Compound	Symmetry	System	Method	Remark	Result
Nb	Im-3m	Zn on Nb's site at the 1/2⟨111⟩ screw dislocation, Burgers vector 1/2⟨111⟩, line along ⟨111⟩, one defect per 8.5 Å of line	GGA-PBEsol	the same calculation in r2SCAN missed its lab check in other metals	binding energy to the dislocation (positive if they attract) 0.10 eV
GaP	F-43m	Si substituting for P at the Ga core of the full 60° dislocation, Burgers vector 1/2⟨110⟩, line along ⟨110⟩, glide plane (111), core structure: glide set, with a 5/7 ring and a single period, one defect per 15.4 Å of line	dielectric-dependent r2SCAN hybrid on r2SCAN geometries	the same calculation in r2SCAN missed its lab check in Si; includes the potential of a charged line, which depends on the cell	binding energy to the dislocation (positive if they attract, charge -1) 0.76 eV
SiC	P63mc	V on Si's site at the threading edge (a-type) dislocation, 4H polytype, Burgers vector 1/3⟨11-20⟩, line along [0001], glide plane (1-100), lowest core structure found, one defect per 10.1 Å of line	r²SCAN	this method missed its lab check in Si; an electronic state is unsure; may not be converged with the cell's size; a better reconstructed core would probably bind less	binding energy to the dislocation (positive if they attract, Fermi level at mid-gap, charge -1 at the core and 0 in the bulk) 2.57 eV; binding energy to the dislocation (positive if they attract, charge +1) 2.29 eV; binding energy to the dislocation (positive if they attract, charge 0) 2.50 eV; binding energy to the dislocation (positive if they attract, charge -1) 3.02 eV
Ta	Im-3m	Ta-site Fe impurity at the edge dislocation (b = 1/2⟨111⟩), 1/2⟨111⟩(110) slip system, dislocation line along ⟨112⟩, one defect every 8.0 Å along the dislocation	r2SCAN on PBEsol geometries	this method missed its lab check	binding energy to the dislocation (positive if they attract) 0.72 eV
GaAs	F-43m	Ni_i at the Ga core of the full 60° dislocation, Burgers vector 1/2⟨110⟩, line along ⟨110⟩, glide plane (111), core structure: glide set, with a 5/7 ring and a single period, one defect per 16.0 Å of line	HSE06 on r2SCAN geometries	the same calculation in r2SCAN missed its lab check in Si	binding energy to the dislocation (positive if they attract, Fermi level 0.17 eV above the valence band) 0.34 eV; binding energy to the dislocation (positive if they attract, Fermi level 1.08 eV above the valence band) 0.89 eV
C	Fd-3m	Sn_C at a Lomer edge dislocation, Burgers vector 1/2⟨110⟩, line along ⟨110⟩, glide plane (001), core structure: 5/7 ring, one defect per 10.1 Å of line	dielectric-dependent r2SCAN hybrid on r2SCAN geometries	the same calculation in r2SCAN missed its lab check in Si; the crystal between the cell's cores is strongly sheared	binding energy to the dislocation (positive if they attract, charge 0) 8.93 eV
AlSb	F-43m	vacant Sb site at the Sb-core 30° Shockley partial dislocation, Burgers vector 1/6⟨112⟩, line along ⟨110⟩, glide plane (111), core structure: glide set, with its core atoms paired along the line, one defect per 17.5 Å of line	HSE06 on r2SCAN geometries	the same calculation in r2SCAN missed its lab check in Si; includes the potential of a charged line, which depends on the cell	binding energy to the dislocation (positive if they attract, Fermi level 0.14 eV above the valence band) 1.16 eV; binding energy to the dislocation (positive if they attract, Fermi level 1.01 eV above the valence band) 1.78 eV
Zr	P63/mmc	fluorine interstitial at an ⟨a⟩ edge dislocation with {10-10} glide plane, 1/3⟨11-20⟩(1-100) slip system, line direction ξ = [0001], 1 defect per 10.2 Å of line length	r2SCAN on PBEsol geometries	this method missed its lab check in other metals	binding energy to the dislocation (positive if they attract) 0.15 eV